Computed values

formula, symmetry, theory, density [g/cm³], energy above competing phases [meV/atom], cohesive energy [eV/atom], states at Fermi level [per eV per atom]
MgPt4Ag intermetallic, #65, r²SCAN, 16.21, 115, 4.88, 0.63
Ag5Au4Zn2 intermetallic, #12, r²SCAN, 13.14, 28, 2.91, 0.24
Lu5NiPb3 intermetallic, #193, r2SCAN+rVV10, 11.68, 13, 4.70, 0.65
scandium cobalt germanide ScCoGe2, #55, r²SCAN, 6.79, 6, 4.65, 0.37